Calculated properties

amorphous indium gallium zinc oxide with an atomic ratio of In:Ga:Zn = 2:1:2, defect-free
functional: HSE06 ΔSCF on r²SCAN geometries
remark: such values missed their lab check; a learned potential made the glass
Δ⟨BE(O 1s) − BE(In 3d)⟩ vs crystalline In2O3, max over 7 quenched samples: 0.12 eV
between-sample variability (1 s.d.) of the shift in the mean O 1s binding energy referenced to In 3d, for 7 quenched samples: 0.06 eV
change in the average core-level binding-energy difference O 1s minus Zn 2p from crystalline ZnO, average of 7 quenched samples: -0.36 eV
change in the average core-level binding-energy difference O 1s minus Zn 2p from crystalline ZnO, minimum among 7 quenched samples: -0.46 eV
Δ⟨BE(O 1s) − BE(Zn 2p)⟩ vs crystalline ZnO, max over 7 quenched samples: -0.28 eV
between-sample variability (1 s.d.) of the shift in the mean O 1s binding energy referenced to Zn 2p, for 7 quenched samples: 0.06 eV